DFT results

V_O near the a-ZrO2/a-Al2O3 interface (layer: amorphous Al2O3, distance from interface 2: 4.2 Å, bonded atoms: 3 Al) was studied in TASK (remark: one site in one model; includes a wider rearrangement of the stack; a lower structure may be missing; the same calculation in HSE06 missed its lab check), where its (+2/0) charge transition level above the VBM of amorphous ZrO2 equals 3.73 eV.